DFT results

Calculations on P-doped 3C-SiC (F-43m, 7.6×10²⁰ cm⁻³, 1.56% of Si sites substituted) (neutral dopants arranged periodically, fixed undoped r2SCAN cell, without spin-orbit interaction) with TASK on r²SCAN geometries (remark: the same calculation in HSE06 missed its lab check) yield a Drude effective mass of the dopant-free host with as many conduction electrons, modelled with rigid bands of 0.322 mₑ and a bare plasma energy for the same number of electrons in the rigid bands of the undoped host of 1.80 eV.
Calculations on 2H-WS₂ (space group P63/mmc) with N replacing 1.56% of the S atoms (5.7×10²⁰ cm⁻³) (layered bulk, neutral dopants in a periodic supercell, undoped r2SCAN+rVV10 lattice parameters, without SOC) with TASK on r²SCAN+rVV10 geometries (remark: the same calculation in HSE06 missed its lab check) yield a rigid-band m*_opt of the dopant-free host at matched hole concentration of 0.740 mₑ and an unscreened plasma frequency ħω_p (rigid-band model of the undoped host, same hole density) of 1.04 eV.
Calculations on Si3Ge (P-4m2) with In on 12.5% of the Ge sites (1.5×10²¹ cm⁻³) (ordered alloy, periodic array of neutral dopants, at the undoped r2SCAN lattice, no spin-orbit coupling) with TASK on r²SCAN geometries (remark: the same calculation in HSE06 missed its lab check) yield a rigid-band m*_opt of the dopant-free host at matched hole concentration of 0.344 mₑ and an unscreened plasma frequency ħω_p (rigid-band model of the undoped host, same hole density) of 2.46 eV.
With LAK on r²SCAN+rVV10 geometries, we obtain for 2H-WSe₂ (space group P63/mmc) with Ta replacing 2% of the W atoms (3.2×10²⁰ cm⁻³) (layered bulk, neutral dopants in a periodic supercell, undoped r2SCAN+rVV10 lattice parameters, without SOC) (remark: the same calculation in HSE06 missed its lab check; the sampled k-points may miss some valleys) a hole optical mass in the jellium-doped pure host at equal carrier density of 0.828 mₑ and an unscreened plasma energy of the undoped host at the same hole concentration with a jellium background of 0.733 eV.
Calculations on 2H-WSe₂ (space group P63/mmc) with As replacing 1.56% of the Se atoms (5.0×10²⁰ cm⁻³) (layered bulk, neutral dopants in a periodic supercell, undoped r2SCAN+rVV10 lattice parameters, without SOC) with LAK on r²SCAN+rVV10 geometries (remark: the same calculation in HSE06 missed its lab check; the sampled k-points may miss some valleys) yield a hole optical mass in the jellium-doped pure host at equal carrier density of 0.838 mₑ and an unscreened plasma energy of the undoped host at the same hole concentration with a jellium background of 0.910 eV.
Calculations on 2H-WS2 (P63/mmc) with P on 6.25% of the S sites (2.3×10²¹ cm⁻³) (bulk layered crystal, periodic array of neutral dopants, at the undoped r2SCAN+rVV10 lattice, no spin-orbit coupling) with LAK on r²SCAN+rVV10 geometries (remark: the same calculation in HSE06 missed its lab check) yield a rigid-band m*_opt of the dopant-free host at matched hole concentration of 0.848 mₑ and an unscreened plasma frequency ħω_p (rigid-band model of the undoped host, same hole density) of 1.93 eV.
Calculations on Si (Fd-3m) with Sb on 1.56% of the Si sites (7.7×10²⁰ cm⁻³) (periodic array of neutral dopants, at the undoped r2SCAN lattice, no spin-orbit coupling) with HSE06 on r²SCAN geometries (remark: this method missed its lab check) yield a Drude effective mass of the dopant-free host with as many conduction electrons, modelled with rigid bands of 0.353 mₑ and a bare plasma energy for the same number of electrons in the rigid bands of the undoped host of 1.74 eV.
With LAK on r²SCAN+rVV10 geometries, we obtain for 2H-MoS₂ (P63/mmc) with 12.5% of the Mo atoms replaced by Re (2.3×10²¹ cm⁻³) (layered bulk, neutral dopants in a periodic supercell, undoped r2SCAN+rVV10 lattice parameters, without SOC) (remark: the same calculation in HSE06 missed its lab check; the sampled k-points may miss some valleys) an electron optical effective mass (undoped host, same electron concentration, jellium background) of 0.832 mₑ and an unscreened ħω_p (undoped host, same electron count, jellium background) of 1.95 eV.
Calculations on a 3C-SiC crystal (F-43m) with 1.5×10²¹ antimony atoms per cubic centimeter incorporated on 3.12% of its silicon sites (neutral dopants arranged periodically, fixed undoped r2SCAN cell, without spin-orbit interaction) with LAK on r²SCAN geometries (remark: the same calculation in HSE06 missed its lab check) yield a Drude effective mass of the dopant-free host with as many conduction electrons, modelled with rigid bands of 0.379 mₑ and a bare plasma energy for the same number of electrons in the rigid bands of the undoped host of 2.34 eV.
Calculations on SiGe (space group F-43m) doped with 8.7×10²⁰ cm⁻³ Ga occupying 3.7% of the Si sublattice (chemically ordered alloy, periodic neutral impurities, r2SCAN lattice of the undoped host, spin-orbit coupling neglected) with DFT-r2SCAN (remark: the same calculation in HSE06 missed its lab check) yield a rigid-band m*_opt of the dopant-free host at matched hole concentration of 0.325 mₑ and an unscreened plasma frequency ħω_p (rigid-band model of the undoped host, same hole density) of 1.92 eV.
With r²SCAN on r²SCAN+rVV10 geometries, we obtain for 2H-MoSe₂ (P63/mmc) with 12.5% of the Mo atoms replaced by V (2.0×10²¹ cm⁻³) (layered bulk, neutral dopants in a periodic supercell, undoped r2SCAN+rVV10 lattice parameters, without SOC) (remark: the same calculation in HSE06 missed its lab check) a rigid-band m*_opt of the dopant-free host at matched hole concentration of 1.05 mₑ and an unscreened plasma frequency ħω_p (rigid-band model of the undoped host, same hole density) of 1.63 eV.
With LAK on r²SCAN+rVV10 geometries, we obtain for 2H-WSe2 (P63/mmc) with V on 3.12% of the W sites (5.0×10²⁰ cm⁻³) (bulk layered crystal, periodic array of neutral dopants, at the undoped r2SCAN+rVV10 lattice, no spin-orbit coupling) (remark: the same calculation in HSE06 missed its lab check) a rigid-band m*_opt of the dopant-free host at matched hole concentration of 0.837 mₑ and an unscreened plasma frequency ħω_p (rigid-band model of the undoped host, same hole density) of 0.911 eV.
Calculations on 3C-SiC (F-43m) with Bi on 3.12% of the Si sites (1.5×10²¹ cm⁻³) (periodic array of neutral dopants, at the undoped r2SCAN lattice, no spin-orbit coupling) with DFT-r2SCAN (remark: the same calculation in HSE06 missed its lab check) yield a Drude effective mass of the dopant-free host with as many conduction electrons, modelled with rigid bands of 0.372 mₑ and a bare plasma energy for the same number of electrons in the rigid bands of the undoped host of 2.37 eV.
Calculations on heavily antimony-doped 4H-SiC (P6_3mc) with 1.56% carbon-site substitution (7.6×10²⁰ cm⁻³) (ordered array of neutral impurities on hexagonal (h) sites, 4 nearest-neighbor Si, pure host's r2SCAN lattice, local symmetry 3m, spin-orbit coupling neglected) with DFT-r2SCAN (remark: the same calculation in HSE06 missed its lab check; another form is close in energy, and other methods may prefer it) yield a Drude effective mass of the dopant-free host with as many conduction electrons, modelled with rigid bands of 0.420 mₑ and a bare plasma energy for the same number of electrons in the rigid bands of the undoped host of 1.57 eV.
With LAK on r²SCAN geometries, we obtain for SiGe (space group F-43m) doped with 3.7×10²⁰ cm⁻³ Ga occupying 1.56% of the Ge sublattice (chemically ordered alloy, periodic neutral impurities, r2SCAN lattice of the undoped host, spin-orbit coupling neglected) (remark: the same calculation in HSE06 missed its lab check) a rigid-band m*_opt of the dopant-free host at matched hole concentration of 0.314 mₑ and an unscreened plasma frequency ħω_p (rigid-band model of the undoped host, same hole density) of 1.27 eV.
With r²SCAN on r²SCAN+rVV10 geometries, we obtain for 2H-MoSe₂ (space group P63/mmc) with As replacing 1% of the Se atoms (3.2×10²⁰ cm⁻³) (layered bulk, neutral dopants in a periodic supercell, undoped r2SCAN+rVV10 lattice parameters, without SOC) (remark: the same calculation in HSE06 missed its lab check) a rigid-band m*_opt of the dopant-free host at matched hole concentration of 0.960 mₑ and an unscreened plasma frequency ħω_p (rigid-band model of the undoped host, same hole density) of 0.681 eV.
With LAK on r²SCAN geometries, we obtain for In-doped Si (Fd-3m, 2.3×10²⁰ cm⁻³, 0.463 at.% substitutional In) (neutral dopants arranged periodically, fixed undoped r2SCAN cell, without spin-orbit interaction) (remark: the same calculation in HSE06 missed its lab check) a rigid-band m*_opt of the dopant-free host at matched hole concentration of 0.349 mₑ and an unscreened plasma frequency ħω_p (rigid-band model of the undoped host, same hole density) of 0.953 eV.
With DFT-r2SCAN, we obtain for heavily arsenic-doped 4H-SiC (P6_3mc) with 0.781% silicon-site substitution (3.8×10²⁰ cm⁻³) (ordered neutral k-site dopants, 4 C neighbors, undoped-host lattice (r2SCAN), site sym. 3m, w/o SOC) (remark: the same calculation in HSE06 missed its lab check; another form is close in energy, and other methods may prefer it) a Drude effective mass of the dopant-free host with as many conduction electrons, modelled with rigid bands of 0.407 mₑ and a bare plasma energy for the same number of electrons in the rigid bands of the undoped host of 1.13 eV.
Calculations on SiGe (F-43m) with P on 6.25% of the Ge sites (1.5×10²¹ cm⁻³) (ordered alloy, periodic array of neutral dopants, at the undoped r2SCAN lattice, no spin-orbit coupling) with LAK on r²SCAN geometries (remark: the same calculation in HSE06 missed its lab check; the sampled k-points may miss some valleys) yield an electron optical effective mass (undoped host, same electron concentration, jellium background) of 0.406 mₑ and an unscreened ħω_p (undoped host, same electron count, jellium background) of 2.23 eV.
Calculations on Si₃Ge (P-4m2) doped with arsenic to 1.9×10²⁰ cm⁻³ (1.56% of the germanium sites) (chemically ordered alloy, periodic neutral impurities, r2SCAN lattice of the undoped host, spin-orbit coupling neglected) with TASK on r²SCAN geometries (remark: the same calculation in HSE06 missed its lab check; the sampled k-points may miss some valleys) yield an electron optical effective mass (undoped host, same electron concentration, jellium background) of 0.445 mₑ and an unscreened ħω_p (undoped host, same electron count, jellium background) of 0.764 eV.
Calculations on Si₃Ge (P-4m2) doped with arsenic to 7.5×10²⁰ cm⁻³ (6.25% of the germanium sites) (chemically ordered alloy, periodic neutral impurities, r2SCAN lattice of the undoped host, spin-orbit coupling neglected) with TASK on r²SCAN geometries (remark: the same calculation in HSE06 missed its lab check; the sampled k-points may miss some valleys) yield an electron optical effective mass (undoped host, same electron concentration, jellium background) of 0.432 mₑ and an unscreened ħω_p (undoped host, same electron count, jellium background) of 1.55 eV.
Calculations on heavily N-doped 4H-SiC (P6_3mc) with 2.08% substitution on the C sublattice (1.0×10²¹ cm⁻³) (ordered neutral k-site dopants, 4 Si neighbors, undoped-host lattice (r2SCAN), site sym. 3m, w/o SOC) with DFT-r2SCAN (remark: the same calculation in HSE06 missed its lab check; another form is close in energy, and other methods may prefer it) yield a Drude effective mass of the dopant-free host with as many conduction electrons, modelled with rigid bands of 0.430 mₑ and a bare plasma energy for the same number of electrons in the rigid bands of the undoped host of 1.80 eV.
Calculations on Bi-doped Si (Fd-3m, 7.7×10²⁰ cm⁻³, 1.56 at.% substitutional Bi) (neutral dopants arranged periodically, fixed undoped r2SCAN cell, without spin-orbit interaction) with DFT-r2SCAN (remark: the same calculation in HSE06 missed its lab check) yield a Drude effective mass of the dopant-free host with as many conduction electrons, modelled with rigid bands of 0.362 mₑ and a bare plasma energy for the same number of electrons in the rigid bands of the undoped host of 1.72 eV.
Calculations on Si₃Ge (P-4m2) doped with tellurium to 7.5×10²⁰ cm⁻³ (2.08% of the silicon sites) (ordered alloy, periodic array of neutral dopants, site beside 2 Si and 2 Ge, at the undoped r2SCAN lattice, site symmetry mm2, no spin-orbit coupling) with DFT-r2SCAN (remark: the same calculation in HSE06 missed its lab check; another form is close in energy, and other methods may prefer it; the sampled k-points may miss some valleys) yield an electron optical effective mass (undoped host, same electron concentration, jellium background) of 0.462 mₑ and an unscreened ħω_p (undoped host, same electron count, jellium background) of 2.12 eV.